compound	symmetry	case	theory	remark	result
scheelite-type strontium molybdate(VI)	-	Mo-on-Sr antisite	r2SCAN with HSE06 band edges	-	number of unpaired electrons in the -2 charge state 2
AgGaSiS4	I-4	Ni on Ga's site	r2SCAN with HSE06 band edges	further charges may be stable	ZPL of the conduction-band-to-defect transition (initial charge state 0) 2.27 eV; lattice reorganization energy λ (e⁻ capture, initial q = 0) 0.29 eV; average phonon energy for electron capture in charge state 0 42 meV; lower limit on the Huang–Rhys factor for electron capture by a center of charge 0 6.9; classical electron capture barrier ΔEb (initial charge 0) 3.37 eV; free-to-bound emission peak (radiative electron capture, initial q = 0) 1.98 eV